Simulation summary

The Si-vacancy pair (Si$_{\mathrm{Al}}$–V$_{\mathrm{Al}}$) in α-Al$_2$O$_3$ (charge -1, spin 1/2, about C1 symmetry, nucleus: Al with 6 O at 1.84 to 1.99 Å, 1.99 Å from the atom with the most spin) was studied in HSE06 hybrid DFT, where its quadrupole coupling constant C$_Q$(²⁷Al) equals 4.70 MHz, its η equals 0.56, its ∫(ρ↑ − ρ↓) dV over the atom's Voronoi cell equals -0.006 electrons, its integrated s spin density inside the atomic PAW sphere equals -0.001 electrons, its site-projected net spin of p character (PAW sphere) equals -0.003 electrons and its d contribution to the site's PAW-sphere spin magnetisation equals -0.002 electrons.
The Al-Cu pair (Al$_{\mathrm{Si}}$–Cu$_{\mathrm{i}}$) in alpha-quartz SiO$_2$ (P3$_2$21) (charge +1, spin 1/2, about C1 symmetry, nucleus: Al with 4 O at 1.67 to 1.81 Å, part of the defect, 2.73 Å from the atom with the most spin) was studied in PBEsol on HSE06 geometries (remark: the sign means little, as η is near 1), where its quadrupole coupling constant C$_Q$(²⁷Al) equals -14.1 MHz.
Within DD-PBE0 on HSE06 geometries, an Al vacancy (V$_{\mathrm{Al}}$) in AlN (charge -2, spin 1/2, about Cs symmetry, nucleus: Al with 4 N at 1.88 to 1.90 Å, 4.62 Å from the atom with the most spin, mean of 2 alike) (remark: the sign means little, as η is near 1) is found to have a quadrupole coupling constant C$_Q$(²⁷Al) of 2.02 MHz.
Within DD-PBE0 on HSE06 geometries, the Al-vacancy pair (Al$_{\mathrm{Ga}}$–V$_{\mathrm{Ga}}$) in GaN (charge -2, spin 1/2, about C1 symmetry, nucleus: Al with 4 N at 1.80 to 1.92 Å, part of the defect, 3.88 Å from the atom with the most spin) is found to have a quadrupole coupling constant C$_Q$(²⁷Al) of -9.22 MHz and a ∫(ρ↑ − ρ↓) dV over the atom's Voronoi cell of -0.001 electrons.
Within r2SCAN on HSE06 geometries, Al on Si's site next to Al on Si's site in diamond cubic Si (Fd-3m) (charge -1, spin 1/2, about D3d symmetry, nucleus: Al with 3 Si at 2.40 to 2.41 Å and 1 Al at 2.64 Å, part of the defect and with the most spin, mean of 2 alike) is found to have a quadrupole coupling constant C$_Q$(²⁷Al) of 10.9 MHz and a ∫(ρ↑ − ρ↓) dV over the atom's Voronoi cell of 0.270 electrons.
Within r2SCAN on HSE06 geometries, the Al-N pair (Al$_{\mathrm{Hf}}$–N$_{\mathrm{O}}$) in monoclinic HfO$_2$ (P2$_1$/c) (charge -1, spin 1/2, on the O site with 3 Hf at a mean 2.08 Å, about C1 symmetry, nucleus: Al with 5 O at 1.85 to 2.12 Å and 1 N at 1.99 Å, part of the defect, 1.99 Å from the atom with the most spin) (remark: this charge is never the stable one) is found to have a quadrupole coupling constant C$_Q$(²⁷Al) of 4.47 MHz and a ∫(ρ↑ − ρ↓) dV over the atom's Voronoi cell of -0.006 electrons.
Within HSE06 hybrid DFT, the Al-O pair (Al$_{\mathrm{Ga}}$–O$_{\mathrm{i}}$) in β-Ga$_2$O$_3$ (charge +1, spin 1/2, on the Ga site with 6 O at a mean 2.00 Å, about C1 symmetry, nucleus: Al with 6 O at 1.84 to 1.98 Å, part of the defect, 1.91 Å from the atom with the most spin) is found to have a quadrupole coupling constant C$_Q$(²⁷Al) of -2.33 MHz, a η of 0.46, a ∫(ρ↑ − ρ↓) dV over the atom's Voronoi cell of 0.000 electrons, an integrated s spin density inside the atomic PAW sphere of -0.001 electrons and a site-projected net spin of p character (PAW sphere) of -0.001 electrons.